Computed values

| compound | case | theory | remark | onset of the O K-edge absorption (where the cross-section reaches 0.25 Mb) [eV] | centroid of the O K-edge absorption (over 528 to 548 eV) [eV] | peak energy of the O K-edge absorption (1st of 3 peaks) [eV] | peak energy of the O K-edge absorption (2nd of 3 peaks) [eV] | peak energy of the O K-edge absorption (3rd of 3 peaks) [eV] |
|---|---|---|---|---|---|---|---|---|
| amorphous InGaZnO4 (cooled at 3 K/ps) | O atom (of a hydroxyl; neighbours Zn at 1.90 Å (which has 4 O), Zn at 1.95 Å (4 O), Zn at 2.03 Å (5 O); H at 1.032 Å; 1.03 Å from the defect) at interstitial H (charge +1; as a hydroxyl; nearest metals Zn at 2.3 Å, Zn at 2.4 Å, Zn at 2.5 Å, Ga at 2.6 Å and In at 2.9 Å), 1 eV broadening, energy scale calibrated to ZnO's measured peak | r2SCAN with half a core hole | such values missed their lab check; a learned potential made the glass; includes a lasting rearrangement of the glass | 533.61 | 540.74 | 537.9 | 542.3 | 545.3 |